zirconium silicate in I4₁/amd, Sb_Si / r²SCAN / nearest-neighbour distance dNN of Sb (neighbour: O), charge 0 1.92 angstrom / Sb dopant offset from the lattice site at q = 0 0.38 angstrom / nearest-neighbour distance dNN of Sb (neighbour: O), charge -1 1.98 angstrom / Sb dopant offset from the lattice site at q = -1 0.53 angstrom